| formula | symmetry | case | method | remark | E_f [eV per atom] |
|---|---|---|---|---|---|
| Ge6Si5C5 | Cm | - | r2SCAN | - | 0.53 |
| RuFeNi4 | Pmmm, orthorhombic | - | MACE-MPA-0 (machine-learned potential) | - | 0.02 |
| BiTiO3 | P63/mmc | - | MS-PBEl | doubtful: it includes the strain energy of another functional's geometry | -1.82 |
| MoP2 | Pa-3, cubic | - | HSE06 | doubtful: it includes the strain energy of another functional's geometry | 0.12 |
| RuCo4Cu3 | Pmmm, orthorhombic | - | r2SCAN | doubtful: it includes the strain energy of another functional's geometry | 0.15 |
| Ti2ZrMoTe8 | P2/m | - | SevenNet-l3i5 (machine-learned potential) | doubtful: it includes the strain energy of another functional's geometry | -0.61 |
| Yb4Bi2O | I4/mmm | - | vdW-DF2 | - | -1.67 |
| Ge4SiC5 | R3m | - | HSE06 | doubtful: it includes the strain energy of another functional's geometry | 0.85 |
| Ti3Co3RhAl | C2221 | - | PBEsol | - | -0.58 |
| In2AgSb | P4/mmm | - | HSE06 | - | 0.09 |
| CuAlS2 | R-3m, rhombohedral | - | r2SCAN | - | -0.86 |
| Pd2PtCd2O8 | C2/m, monoclinic | - | vdW-DF | doubtful: it includes the strain energy of another functional's geometry | -0.79 |
| Sc8AsP5S2 | Immm, orthorhombic | - | r²SCAN+SOC | doubtful: it includes the strain energy of another functional's geometry | -1.86 |
| CsSbH | C2/m | - | SCAN | doubtful: it includes the strain energy of another functional's geometry | -0.30 |
| Nb3Co2Cu | P4/mmm, tetragonal | - | RPA@r²SCAN | - | 0.04 |
| Mn5Ge | R32, rhombohedral | - | optB88-vdW | not the ground state; doubtful | 0.05 |
| ScZn3AlO6 | R3m, rhombohedral | - | r2SCAN | doubtful: it includes the strain energy of another functional's geometry | -2.54 |
| Ba2Sr2SnS5 | P1, triclinic | P1 configuration, 44% heteroatomic pairs | PBEsol | - | -1.81 |
| RbKHgSb | F-43m | - | WC | doubtful: it includes the strain energy of another functional's geometry | -0.32 |
| Pb7SnS8 | Fm-3m, cubic | - | SOGGA | - | -0.52 |
| Zn6SSe2Te3 | Pm, monoclinic | - | LDA | doubtful: it includes the strain energy of another functional's geometry | -0.56 |
| TaMoN2 | P-6m2, hexagonal | - | PET-OMat-S (machine-learned potential) | - | -0.77 |
| Mg2Y3Al | P-3m1 | - | r²SCAN+rVV10 | doubtful: it includes the strain energy of another functional's geometry | -0.26 |
| KLaHf2O6 | P4/mmm, tetragonal | - | r2SCAN | - | -3.65 |